Simulation summary

PBEsol gives cobalt digermanide (Fm-3m, cubic) a highest Gamma-point phonon wavenumber of the calculated cell of 248.9 1/cm.

r2SCAN gives TlRb<sub>2</sub>I<sub>3</sub> (Immm, orthorhombic) a highest Gamma-point phonon wavenumber of the calculated cell of 87.65 1/cm.

PBEsol predicts that Ir<sub>2</sub>AsPO<sub>8</sub> (Imm2, orthorhombic) (remark: doubtful) has a highest Gamma-point phonon wavenumber of the calculated cell of 818.0 1/cm.

PET-MAD-S 1.6 (machine-learned potential) predicts that ZnHg3Se4 (Amm2) has a highest Gamma-point phonon wavenumber of the calculated cell of 191.6 1/cm and an energy relative to the composition-weighted average of HgSe and ZnSe in their P42/mnm forms of 20.44 meV per atom.

HSE12s+SOC gives K<sub>2</sub>Cs<sub>2</sub>OAt<sub>2</sub> (I4/mmm, tetragonal) a highest Gamma-point phonon wavenumber of the calculated cell of 274.4 1/cm.

PBEsol gives SnZnAgCuS<sub>4</sub> (I-4, tetragonal) a highest Gamma-point phonon wavenumber of the calculated cell of 325.4 1/cm and an energy relative to the composition-weighted average of Cu<sub>2</sub>ZnSnS<sub>4</sub> and Ag<sub>2</sub>ZnSnS<sub>4</sub> in their I-4 forms of 8.018 meV per atom.

rigid-ion Morse (force field) predicts that rutile TiO2 (P42/mnm) has a highest Gamma-point phonon wavenumber of the calculated cell of 882.5 1/cm.

r2SCAN gives In2Al4As3PSb2 (C2) a highest Gamma-point phonon wavenumber of the calculated cell of 375.9 1/cm and an energy relative to the composition-weighted average of InAl<sub>2</sub>P<sub>2</sub>Sb and InAl<sub>2</sub>As<sub>2</sub>Sb in their Imm2 forms of 0.166 meV per atom.